First-principles data

formula; case; theory; remark; result
Ag at the coherent Ir(111)/Ru(0001) interface; 1 solute per 0.77 nm², 1:1 surface unit cell match, twist angle 0°, Ru strain 0.5% and 0.5%; DFT-r2SCAN; "not checked against measurements; an idealized interface, with no sites tried inside the Ru; the conductor would break within itself first"; E_seg,FS (solute, bulk Ir substitutional site to Ir fracture surface, negative if bound) -1.44 eV
Mg at the Σ5 (001) twist grain boundary in fcc Ir; one solute atom per 0.74 nm²; DFT-r2SCAN; not checked against measurements; surface segregation energy from a substitutional site in bulk Ir, solute left at its as-cleaved site (negative if bound) -0.91 eV
Si-segregated Ir(111)/wz-AlN(0001̄) coincidence interface, N-terminated; one impurity atom per 0.77 nm², near-coincidence match of 4:3 surface cells, in-plane rotation 30°, misfit accommodated by straining AlN 1% and 1%; DFT-r2SCAN; "not checked against measurements; an idealized interface, with no sites tried inside the AlN; the fracture surfaces are metastable; includes a transfer of charge that parted faces wouldn't have"; solute segregation energy to the free AlN fracture surface relative to a substitutional site in bulk Ir (negative if bound) -2.73 eV